formula  space group  method  remark  result
SrCuGa  P63/mmc  r²SCAN  -  volume per atom 23.9 Å3/atom
NH4GaF3  Fm-3m, cubic  r2SCAN+D4  -  crystallographic density Dx 2.85 g/cm³; signed distance to the hull of all other phases (positive above) 74 meV/atom
ScTeBr  Pmmn, orthorhombic  HSE  -  theoretical band gap 1.15 eV
Tc3Al  P6_3/mmc, hexagonal  GGA-PBEsol  -  logarithmic average phonon frequency ω_log 15.7 meV; intrinsic London penetration depth 52 nm; clean-limit coherence length 15 nm; Fermi-surface variation of the superconducting energy gap Δ 46 %; product λ⟨ω²⟩ of EPC constant and mean square phonon frequency 390 meV²
Zr4N5  C2/m, monoclinic  r2SCAN+rVV10  -  planar-surface αs 65 %; negative of the ratio of the real to the imaginary part of the permittivity at 633 nm 0.00; reflectance (633 nm) 26 %
YInP2Se6  P2_1, monoclinic  r²SCAN  -  static εr 15.7
KB2PO6  Cc, monoclinic  r2SCAN+rVV10  without LO-TO splitting  highest optical phonon frequency at Γ 1464 cm^-1
LiBe2AlTe4  I-4, tetragonal  r2SCAN+rVV10  -  formation energy per atom -0.61 eV per atom